First-principles data

Ru2CoNi2Al5 (P4mm), (110) surface, 8.3 Å film; rev-vdW-DF2; workfunction: 5.04 eV
MoAl4 (Cm), Mg substituting for Mo (10-fold site), 1 in 6; PBEsol; average DOS within approximately ±0.4 eV of the Fermi level: 0.314 states/eV per atom
Ti2WAl (P4/mmm), (110) surface, 4.6 Å film; PBEsol; workfunction: 4.51 eV
trigonal Al2GaAsSb2 (P3m1, no. 156), Sn_Al defect (site 1 of 4), 1 out of 16; LDA (remark: doubtful: it includes the strain energy of another functional's geometry); substitution energy E_sub: 1.08 eV
tetragonal uranium cobalt germanide UCo2Ge2 (I4/mmm, no. 139), Ni_Co defect, 1 out of 10; LDA; average DOS within approximately ±0.4 eV of the Fermi level: 1.816 states/eV per atom; spin polarization ratio near the Fermi energy: 50.68 %; total spin magnetic moment of the cell: 13.37 Bohr magnetons; maximum spin magnetic moment on a single atom: 1.506 Bohr magnetons
BaTa2As2O11 (R-3m), Ge substituting for As, 25% Ge; r²SCAN+D3(BJ) (remark: doubtful: the cell's symmetry or starting geometry may have kept it from a lower structure); maximum spin magnetic moment on a single atom: 0.376 Bohr magnetons
cubic HfPtNi4 intermetallic (F-43m, no. 216); r2SCAN; average DOS within approximately ±0.4 eV of the Fermi level: 1.011 states/eV per atom
monoclinic Ca6SeS5 (C2/m, no. 12); PET-OMat-S (machine-learned potential); G_Hill: 37.34 GPa; Young's modulus (Voigt–Reuss–Hill average): 90.45 GPa; frequency of the highest optical mode at Γ in the computed cell: 266.8 cm-1; Poisson's ratio (Hill): 0.211; polycrystalline longitudinal elastic wave velocity v_l: 6.058 km s⁻¹; polycrystalline shear wave velocity: 3.666 km s⁻¹